DFT results

Q: What does r²SCAN+rVV10 give for AuSn2Se (R-3m) (remark: metallic, and in good metals electrons carry most of the heat)?
A: The bulk over shear modulus is 3.01, the longitudinal sound speed is 3.32 km/s, the transverse sound speed is 1.59 km/s, the mean sound speed is 1.79 km/s, the Debye temperature is 185 K and the minimum lattice thermal conductivity is 0.44 W/(m K).